We ran ωB97X-D3(BJ) on gaseous NbF4(NEtMe) (name: (ethylmethylamido)tetrafluoroniobium) and found that its shortest centre–ligand Nb–F bond distance is 1.869 Å, its largest Nb–F separation between centre and ligand is 1.888 Å, its r(Nb-N) is 1.897 Å, its smallest ∠(F–Nb–F) is 86 deg, its maximum F–Nb–F valence angle is 162 deg and its smallest F–Nb–N bond angle is 99 deg.